Simulation summary

With binary-encounter-Bethe (BEB) theory on Hartree-Fock orbitals with an ωB97M-V threshold, we obtain for gaseous MoOF4 (name: tetrafluorooxomolybdenum) (remark: not checked against measurements; Hartree-Fock's electronic state may differ from DFT's) a total electron ionization cross section at 15 eV of 0.0403 Å², a total electron ionization cross section at 20 eV of 0.599 Å², a total electron ionization cross section at 30 eV of 3.01 Å², a total electron ionization cross section at 50 eV of 5.86 Å², a total electron ionization cross section at 70 eV of 7.20 Å² and a total electron ionization cross section at 100 eV of 7.95 Å².

With binary-encounter-Bethe (BEB) theory on Hartree-Fock orbitals with an ωB97M-V threshold, we obtain for gaseous HfF4(NH3) (name: amminetetrafluorohafnium) (remark: not checked against measurements; Hartree-Fock's electronic state may differ from DFT's) a total electron ionization cross section at 15 eV of 0.105 Å², a total electron ionization cross section at 20 eV of 1.07 Å², a total electron ionization cross section at 30 eV of 4.07 Å², a total electron ionization cross section at 50 eV of 7.31 Å², a total electron ionization cross section at 70 eV of 8.77 Å² and a total electron ionization cross section at 100 eV of 9.47 Å².

Calculations on gaseous NH2 (name: amino radical) with binary-encounter-Bethe (BEB) theory on Hartree-Fock orbitals with an ωB97M-V threshold (remark: not checked against measurements) yield a total electron ionization cross section at 15 eV of 0.160 Å², a total electron ionization cross section at 20 eV of 0.653 Å², a total electron ionization cross section at 30 eV of 1.46 Å², a total electron ionization cross section at 50 eV of 2.23 Å², a total electron ionization cross section at 70 eV of 2.46 Å² and a total electron ionization cross section at 100 eV of 2.46 Å².

With binary-encounter-Bethe (BEB) theory on Hartree-Fock orbitals with an ωB97M-V threshold, we obtain for gaseous OsO3F2 (name: difluorotrioxoosmium) (remark: not checked against measurements; its ionization threshold is unsure; Hartree-Fock's electronic state may differ from DFT's) a total electron ionization cross section at 15 eV of 0.0759 Å², a total electron ionization cross section at 20 eV of 0.862 Å², a total electron ionization cross section at 30 eV of 3.51 Å², a total electron ionization cross section at 50 eV of 6.58 Å², a total electron ionization cross section at 70 eV of 7.92 Å² and a total electron ionization cross section at 100 eV of 8.60 Å².

Calculations on gaseous IrOF4 (name: tetrafluorooxoiridium) with binary-encounter-Bethe (BEB) theory on Hartree-Fock orbitals with an ωB97M-V threshold (remark: not checked against measurements; its ionization threshold is unsure; Hartree-Fock's electronic state may differ from DFT's) yield a total electron ionization cross section at 15 eV of 0.0625 Å², a total electron ionization cross section at 20 eV of 0.672 Å², a total electron ionization cross section at 30 eV of 3.20 Å², a total electron ionization cross section at 50 eV of 6.28 Å², a total electron ionization cross section at 70 eV of 7.69 Å² and a total electron ionization cross section at 100 eV of 8.47 Å².

With binary-encounter-Bethe (BEB) theory on Hartree-Fock orbitals with an ωB97M-V threshold, we obtain for gaseous SF5Cl (name: chloropentafluorosulfur) (remark: not checked against measurements) a total electron ionization cross section at 15 eV of 0.356 Å², a total electron ionization cross section at 20 eV of 1.29 Å², a total electron ionization cross section at 30 eV of 4.04 Å², a total electron ionization cross section at 50 eV of 7.39 Å², a total electron ionization cross section at 70 eV of 8.83 Å² and a total electron ionization cross section at 100 eV of 9.48 Å².

Calculations on gaseous BF3(OH2) (name: aquatrifluoroboron) with binary-encounter-Bethe (BEB) theory on Hartree-Fock orbitals with an ωB97M-V threshold (remark: not checked against measurements; its ionization threshold is unsure) yield a total electron ionization cross section at 15 eV of 0.0355 Å², a total electron ionization cross section at 20 eV of 0.506 Å², a total electron ionization cross section at 30 eV of 2.43 Å², a total electron ionization cross section at 50 eV of 4.73 Å², a total electron ionization cross section at 70 eV of 5.78 Å² and a total electron ionization cross section at 100 eV of 6.32 Å².